Computed values

Compound  Symmetry  Method  Result
orthorhombic InBa3  Pnma, #62  DFT (r2SCAN)  root-mean-square Fermi speed ⟨v_F²⟩^(1/2) 1.53 10⁵ m/s; plasma frequency for light polarized along a 0.56 eV; unscreened plasma frequency along b 0.56 eV; plasma energy along the c direction 0.71 eV
cubic CdRuY4  F-43m, #216  DFT (r2SCAN)  root-mean-square Fermi speed ⟨v_F²⟩^(1/2) 1.12 10⁵ m/s; plasma frequency for light polarized along a 0.98 eV; unscreened plasma frequency along b 0.98 eV; plasma energy along the c direction 0.98 eV
Ni3P  I-4  DFT (r2SCAN)  root-mean-square Fermi speed ⟨v_F²⟩^(1/2) 2.28 10⁵ m/s; plasma frequency for light polarized along a 2.04 eV; unscreened plasma frequency along b 2.04 eV; plasma energy along the c direction 3.49 eV
rhombohedral InSb2Te4  R-3m, #166  DFT (r2SCAN)  root-mean-square Fermi speed ⟨v_F²⟩^(1/2) 5.46 10⁵ m/s; plasma frequency for light polarized along a 3.39 eV; unscreened plasma frequency along b 3.39 eV; plasma energy along the c direction 3.91 eV; in-plane ⟨ωp⟩ (r2SCAN) 3.39 eV
MgPd6Cu2  P42/mnm  DFT (r2SCAN)  root-mean-square Fermi speed ⟨v_F²⟩^(1/2) 4.07 10⁵ m/s; plasma frequency for light polarized along a 4.44 eV; unscreened plasma frequency along b 4.44 eV; plasma energy along the c direction 4.57 eV
Ti2NbO6  P-31m  DFT (r2SCAN)  root-mean-square Fermi speed ⟨v_F²⟩^(1/2) 1.56 10⁵ m/s; plasma frequency for light polarized along a 1.43 eV; unscreened plasma frequency along b 1.43 eV; plasma energy along the c direction 2.31 eV
orthorhombic PtLuSi2  Cmcm, #63  DFT (r2SCAN)  root-mean-square Fermi speed ⟨v_F²⟩^(1/2) 7.10 10⁵ m/s; plasma frequency for light polarized along a 5.62 eV; unscreened plasma frequency along b 3.48 eV; plasma energy along the c direction 4.85 eV
monoclinic BiRhSr  P21/c, #14  DFT (r2SCAN)  root-mean-square Fermi speed ⟨v_F²⟩^(1/2) 3.86 10⁵ m/s; plasma frequency for light polarized along a 2.27 eV; unscreened plasma frequency along b 1.92 eV; plasma energy along the c direction 1.82 eV
Au5ZnIn  Cmcm  DFT (r2SCAN)  root-mean-square Fermi speed ⟨v_F²⟩^(1/2) 11.60 10⁵ m/s; plasma frequency for light polarized along a 7.30 eV; unscreened plasma frequency along b 6.65 eV; plasma energy along the c direction 6.60 eV
trigonal Cd6MgBa2  P-3m1, #164  DFT (r2SCAN)  root-mean-square Fermi speed ⟨v_F²⟩^(1/2) 5.44 10⁵ m/s; plasma frequency for light polarized along a 4.37 eV; unscreened plasma frequency along b 4.37 eV; plasma energy along the c direction 3.93 eV
hexagonal Rh3Ni  P63/mmc, #194  DFT (r2SCAN)  root-mean-square Fermi speed ⟨v_F²⟩^(1/2) 4.12 10⁵ m/s; plasma frequency for light polarized along a 5.75 eV; unscreened plasma frequency along b 5.75 eV; plasma energy along the c direction 5.39 eV
cubic Rh2YSi  Fm-3m, #225  DFT (r2SCAN)  root-mean-square Fermi speed ⟨v_F²⟩^(1/2) 4.66 10⁵ m/s; plasma frequency for light polarized along a 4.17 eV; unscreened plasma frequency along b 4.17 eV; plasma energy along the c direction 4.17 eV
Sc2Mo  Cmcm  DFT (r2SCAN)  root-mean-square Fermi speed ⟨v_F²⟩^(1/2) 2.00 10⁵ m/s; plasma frequency for light polarized along a 1.81 eV; unscreened plasma frequency along b 2.61 eV; plasma energy along the c direction 2.41 eV
tetragonal Al8Ni4Mg  I4/mmm, #139  DFT (r2SCAN)  root-mean-square Fermi speed ⟨v_F²⟩^(1/2) 5.67 10⁵ m/s; plasma frequency for light polarized along a 4.80 eV; unscreened plasma frequency along b 4.80 eV; plasma energy along the c direction 4.08 eV
tetragonal Ir3Ti4  I4/mmm, #139  DFT (r2SCAN)  root-mean-square Fermi speed ⟨v_F²⟩^(1/2) 3.00 10⁵ m/s; plasma frequency for light polarized along a 3.54 eV; unscreened plasma frequency along b 3.54 eV; plasma energy along the c direction 2.62 eV
cubic PdBaGe  P213, #198  DFT (r2SCAN)  root-mean-square Fermi speed ⟨v_F²⟩^(1/2) 4.58 10⁵ m/s; plasma frequency for light polarized along a 2.15 eV; unscreened plasma frequency along b 2.15 eV; plasma energy along the c direction 2.15 eV
orthorhombic PtLaSi2  Cmcm, #63  DFT (r2SCAN)  root-mean-square Fermi speed ⟨v_F²⟩^(1/2) 6.64 10⁵ m/s; plasma frequency for light polarized along a 5.00 eV; unscreened plasma frequency along b 3.30 eV; plasma energy along the c direction 4.71 eV
orthorhombic TaHfN2  Pbcm, #57  DFT (r2SCAN)  root-mean-square Fermi speed ⟨v_F²⟩^(1/2) 4.82 10⁵ m/s; plasma frequency for light polarized along a 1.82 eV; unscreened plasma frequency along b 3.58 eV; plasma energy along the c direction 5.41 eV
In3Te2  R-3m  DFT (r2SCAN)  root-mean-square Fermi speed ⟨v_F²⟩^(1/2) 4.81 10⁵ m/s; plasma frequency for light polarized along a 2.56 eV; unscreened plasma frequency along b 2.56 eV; plasma energy along the c direction 0.70 eV
cubic MgY3N  Pm-3m, #221  DFT (r2SCAN)  root-mean-square Fermi speed ⟨v_F²⟩^(1/2) 2.03 10⁵ m/s; plasma frequency for light polarized along a 1.82 eV; unscreened plasma frequency along b 1.82 eV; plasma energy along the c direction 1.82 eV
rhombohedral Sc2N  R-3m, #166  DFT (r2SCAN)  root-mean-square Fermi speed ⟨v_F²⟩^(1/2) 3.19 10⁵ m/s; plasma frequency for light polarized along a 4.08 eV; unscreened plasma frequency along b 4.08 eV; plasma energy along the c direction 2.05 eV
TiCo4Al3  I4/mmm  DFT (r2SCAN)  root-mean-square Fermi speed ⟨v_F²⟩^(1/2) 5.21 10⁵ m/s; plasma frequency for light polarized along a 4.74 eV; unscreened plasma frequency along b 4.74 eV; plasma energy along the c direction 0.77 eV
orthorhombic IrSr3  Cmcm, #63  DFT (r2SCAN)  root-mean-square Fermi speed ⟨v_F²⟩^(1/2) 3.89 10⁵ m/s; plasma frequency for light polarized along a 2.92 eV; unscreened plasma frequency along b 2.62 eV; plasma energy along the c direction 2.11 eV
half-Heusler NiMgSb  F-43m, #216  DFT (r2SCAN)  root-mean-square Fermi speed ⟨v_F²⟩^(1/2) 7.23 10⁵ m/s; plasma frequency for light polarized along a 5.93 eV; unscreened plasma frequency along b 5.93 eV; plasma energy along the c direction 5.93 eV
orthorhombic PdZrSb  Pnma, #62  DFT (r2SCAN)  root-mean-square Fermi speed ⟨v_F²⟩^(1/2) 3.43 10⁵ m/s; plasma frequency for light polarized along a 2.87 eV; unscreened plasma frequency along b 2.01 eV; plasma energy along the c direction 2.52 eV
tetragonal Al8CoZr2  P4/mmm, #123  DFT (r2SCAN)  root-mean-square Fermi speed ⟨v_F²⟩^(1/2) 6.65 10⁵ m/s; plasma frequency for light polarized along a 5.14 eV; unscreened plasma frequency along b 5.14 eV; plasma energy along the c direction 2.58 eV
famatinite Cu3SbS4  -  DFT (r2SCAN)  root-mean-square Fermi speed ⟨v_F²⟩^(1/2) 2.39 10⁵ m/s; plasma frequency for light polarized along a 1.03 eV; unscreened plasma frequency along b 1.03 eV; plasma energy along the c direction 0.87 eV
CrB-type YSi  Cmcm, #63  DFT (r2SCAN)  root-mean-square Fermi speed ⟨v_F²⟩^(1/2) 5.02 10⁵ m/s; plasma frequency for light polarized along a 2.05 eV; unscreened plasma frequency along b 2.83 eV; plasma energy along the c direction 5.57 eV
gamma-AlTi  P4/mmm, #123  DFT (r2SCAN)  root-mean-square Fermi speed ⟨v_F²⟩^(1/2) 3.85 10⁵ m/s; plasma frequency for light polarized along a 4.50 eV; unscreened plasma frequency along b 4.50 eV; plasma energy along the c direction 3.68 eV
monoclinic BiPbBa2O6  C2/m, #12  DFT (r2SCAN)  root-mean-square Fermi speed ⟨v_F²⟩^(1/2) 8.95 10⁵ m/s; plasma frequency for light polarized along a 3.38 eV; unscreened plasma frequency along b 3.53 eV; plasma energy along the c direction 3.37 eV
Tc5Si3  I4/mcm  DFT (r2SCAN)  root-mean-square Fermi speed ⟨v_F²⟩^(1/2) 2.32 10⁵ m/s; plasma frequency for light polarized along a 2.47 eV; unscreened plasma frequency along b 2.47 eV; plasma energy along the c direction 3.67 eV
rhombohedral Ag3Pd4  R-3m, #166  DFT (r2SCAN)  root-mean-square Fermi speed ⟨v_F²⟩^(1/2) 5.60 10⁵ m/s; plasma frequency for light polarized along a 6.35 eV; unscreened plasma frequency along b 6.35 eV; plasma energy along the c direction 4.97 eV